Simulation summary

Formula; Case; Method; Remark; Result
Si(111), with one H on each top Si atom, then modified (added H: 5.2 per nm²); recoil ejection of SiH3 from the surface, SiH₃ group with 1 Si–Si back-bond and its Si at 0.55 Å below the outermost atom, launched as a whole along the outward normal, 1.15 nm² surface cell, T = 0 K; PBEsol on r²SCAN geometries; the same calculation in r2SCAN missed its lab check on differences between elements' cohesive energies; frozen-atom removal energy (to take neutral SiH3 far away with every atom frozen) 3.07 eV
Si₀.₅Ge₀.₅(100)-p(2×2) (clean, buckled dimers); recoil ejection of Si from the surface, kick along the outward normal to the Si atom, which has 2 Si-Ge and 1 Si-Si bonds to the surface and lies 0.90 Å below the highest atom, 1.22 nm² cell at 0 K; DFT-r2SCAN; not checked against measurements; frozen-atom removal energy (to take neutral Si far away with every atom frozen) 6.06 eV